GFN1-xTB (tight binding) gives ordered Hf0.125Ti0.875N (#10) (-1.5% equibiaxial strain in (100)) an E_strained − E_unstrained of 4.747 meV/atom and an average in-plane normal stress (+ tensile, − compressive) of -6.329 GPa.
GFN1-xTB (tight binding) predicts that V2Ti3N5 (#71) (uniaxial [100] strain of -1.5%) has an E_strained − E_unstrained of 1.307 meV/atom and a σ (uniaxial, tension positive) of -3.803 GPa.
PET-MAD-S 1.6 (machine-learned potential) gives ordered Ta0.5Nb0.5B (#38) (+3% [100] uniaxial strain, lateral dimensions fixed) an E_strained − E_unstrained of 14.53 meV/atom and a σ (uniaxial, tension positive) of 13.29 GPa.
PET-OMat-S (machine-learned potential) gives TiSi2C3 (#156) (-4.5% equibiaxial strain in (0001)) an E_strained − E_unstrained of 68.48 meV/atom and an average in-plane normal stress (+ tensile, − compressive) of -23.18 GPa.
SevenNet-l3i5+D3(BJ) (machine-learned potential) gives 2H β-GaSe (+2% equibiaxial strain in (0001)) an E_strained − E_unstrained of 6.414 meV/atom and an average in-plane normal stress (+ tensile, − compressive) of 1.998 GPa.
GGA-PBEsol predicts that ordered In0.5Al0.5P0.5As0.5 (#160) (+1% equibiaxial strain in (0001)) has an E_strained − E_unstrained of 2.076 meV/atom and an average in-plane normal stress (+ tensile, − compressive) of 1.385 GPa.
PET-MAD-S 1.6 (machine-learned potential) gives SnTe2 (#227) (-3% equibiaxial strain in (001)) an E_strained − E_unstrained of 8.445 meV/atom and an average in-plane normal stress (+ tensile, − compressive) of -1.382 GPa.
GGA-PBEsol gives α-AlNaO2 (#166) (uniaxial [1-100] strain of +0.5%) an E_strained − E_unstrained of 0.225 meV/atom and a σ (uniaxial, tension positive) of 1.484 GPa.
GGA-PBEsol predicts that ordered Hf0.5Zr0.5GeO4 (#82) (under biaxial strain of +1.5% in the (001) plane, other dimensions fixed) has an E_strained − E_unstrained of 7.821 meV/atom and an average in-plane normal stress (+ tensile, − compressive) of 8.330 GPa.
PET-OMat-S (machine-learned potential) gives VTiNb2O8 (#12) (+3% shear, axes [010] and [001]) an E_strained − E_unstrained of 2.295 meV/atom and a τ of 2.225 GPa.
MACE-MPA-0 (machine-learned potential) predicts that TiWC (#33) (-0.75% equibiaxial strain in (001)) has an E_strained − E_unstrained of 2.055 meV/atom and an average in-plane normal stress (+ tensile, − compressive) of -3.502 GPa.
GGA-PBEsol predicts that Ga2Cd3O6 (#160) (uniaxial [11-20] strain of +3%) has an E_strained − E_unstrained of 0.833 meV/atom and a σ (uniaxial, tension positive) of 0.790 GPa.
rev-vdW-DF2 gives BP (#194) (uniaxial [1-100] strain of +1%) an E_strained − E_unstrained of 1.835 meV/atom and a σ (uniaxial, tension positive) of 3.756 GPa.
PBE+D3(BJ) predicts that CuP2SbSe6 (P-31c) (+0.8% biaxial strain in the (11-20) plane) has an E_strained − E_unstrained of 0.421 meV/atom and an average in-plane normal stress (+ tensile, − compressive) of 0.390 GPa.
MACE-MPA-0 (machine-learned potential) predicts that ordered Hf0.75Zr0.25O2 (#25) (under biaxial strain of +2.4% in the (100) plane, other dimensions fixed) has an E_strained − E_unstrained of 13.25 meV/atom and an average in-plane normal stress (+ tensile, − compressive) of 7.228 GPa.
GGA-PBE predicts that InSc2N3 (#12) (+2.4% equibiaxial strain in (001)) has an E_strained − E_unstrained of 13.24 meV/atom and an average in-plane normal stress (+ tensile, − compressive) of 7.130 GPa.
GGA-PBEsol predicts that Pb2ZrTiO6 (P4mm) (-3% uniaxial strain along [110]) has an E_strained − E_unstrained of 6.368 meV/atom and a σ (uniaxial, tension positive) of -4.864 GPa.
GGA-PBEsol gives ordered Sc0.6In0.2Ga0.2N (#8) (under biaxial strain of +2.4% in the (001) plane, other dimensions fixed) an E_strained − E_unstrained of 17.91 meV/atom and an average in-plane normal stress (+ tensile, − compressive) of 10.34 GPa.
PET-MAD-S 1.6 (machine-learned potential) predicts that Ba2HfZrO6 (P4/mmm) (-2.4% biaxial strain in the (110) plane, other dimensions held) has an E_strained − E_unstrained of 21.52 meV/atom and an average in-plane normal stress (+ tensile, − compressive) of -10.37 GPa.
CHGNet 0.3.0 (machine-learned potential) gives Pb7S6Se (C2/m) (+2% uniaxial strain along [001]) an E_strained − E_unstrained of 0.535 meV/atom and a σ (uniaxial, tension positive) of 0.331 GPa.
PBE+D3(BJ) predicts that BiSbTe3 (P2/m) (+1% uniaxial strain along [010]) (remark: doubtful) has an E_strained − E_unstrained of 0.510 meV/atom.
LAK gives cubic TiSrO3 (#221) (uniaxial [001] strain of -1%) an E_strained − E_unstrained of 1.369 meV/atom and a σ (uniaxial, tension positive) of -3.048 GPa.
SevenNet-0 (machine-learned potential) gives 4H-SiC (+1.5% equibiaxial strain in (0001)) an E_strained − E_unstrained of 6.903 meV/atom and an average in-plane normal stress (+ tensile, − compressive) of 6.856 GPa.
GGA-PBEsol gives a two-dimensional (2D) nanosheet of WPCl (under an in-plane biaxial strain of +4%) an E_strained − E_unstrained of 34.97 meV/atom and a mean in-plane stress (σ_xx + σ_yy)/2 (negative in compression) of 4.734 N/m.
WC predicts that NbP (#109) (uniaxial [110] strain of -3%) has an E_strained − E_unstrained of 17.66 meV/atom and a σ (uniaxial, tension positive) of -12.25 GPa.
MACE-MPA-0+D3(BJ) (machine-learned potential) predicts that beta-GaS (P63/mmc) (-2.25% biaxial strain in the (0001) plane, other dimensions held) has an E_strained − E_unstrained of 11.08 meV/atom and an average in-plane normal stress (+ tensile, − compressive) of -3.800 GPa.
vdW-DF-cx predicts that GaCu2Ag3Ni2 (#47) (-2% equibiaxial strain in (001)) (remark: doubtful: it includes the strain energy of another functional's geometry) has an E_strained − E_unstrained of -2.466 meV/atom.
PET-OMat-S (machine-learned potential) gives Ni8FeMn7 (#69) (+1% [100] uniaxial strain, lateral dimensions fixed) (remark: doubtful) an E_strained − E_unstrained of 0.639 meV/atom and a σ (uniaxial, tension positive) of 1.663 GPa.
LDA gives ordered Ge0.25Si0.75O2 (#5) (uniaxial [001] strain of -2%) an E_strained − E_unstrained of 0.818 meV/atom and a σ (uniaxial, tension positive) of -0.951 GPa.
SevenNet-0 (machine-learned potential) gives ordered Ge0.25Si0.75 (#10) (-2.4% equibiaxial strain in (100)) an E_strained − E_unstrained of 12.43 meV/atom and an average in-plane normal stress (+ tensile, − compressive) of -3.993 GPa.
MACE-MPA-0 (machine-learned potential) predicts that La2RuCuSb4 (P-4m2) (+0.5% biaxial strain in the (100) plane) has an E_strained − E_unstrained of 0.344 meV/atom and an average in-plane normal stress (+ tensile, − compressive) of 0.431 GPa.
GGA-PBE predicts that ordered Sn0.75Ge0.25O2 (#3) (uniaxial [010] strain of -1%) has an E_strained − E_unstrained of 0.540 meV/atom and a σ (uniaxial, tension positive) of -1.541 GPa.